Calculated properties

Task: estimate the DFT-r2SCAN result for the (114) surface of HfNi2Al5 (space group I4/mmm).
Answer: fluorine adsorption energy calculated with the r²SCAN functional -1.755 eV